{"compound": "BaCr2O4", "space_group": "Pmmn", "method": "r2SCAN", "stabilisation energy of non-collinear magnetic order with respect to the lowest-energy collinear order [meV per magnetic atom]": 0.0, "energy gain of noncollinear order at fixed geometry [meV per magnetic atom]": 3.1, "energy gain of noncoplanar order over the lowest coplanar or collinear state [meV per magnetic atom]": 0.0, "energy gain of the lowest magnetic state found (collinear or noncollinear) over the trial's own order [meV per magnetic atom]": 0.0, "m_net per magnetic atom (spins free to rotate) [Bohr magnetons]": 0.00, "magnetisation with non-collinear order allowed [T]": 0.00}